## ordered Ga0.5Al0.5Sb in P-4m2, Hf replacing Al, ordered alloy, under the most favorable growth conditions for the defect, Δμ_Hf = -1.19 eV and Δμ_Al = -0.26 eV relative to the elemental phases
r²SCAN+rVV10 with HSE06 band edges results
remark: not converged with the cell's size; not checked against measurements
E_form at the VBM (q = -1): 3.92 eV